First-principles data

crystal	space group	theory	remark	net spin moment [μ_B/atom]
VTcO4	I41md	r²SCAN+U	the magnetic order is undecided	0.67
tetragonal Rb2AgFeCl6	#87	r²SCAN+rVV10	-	0.00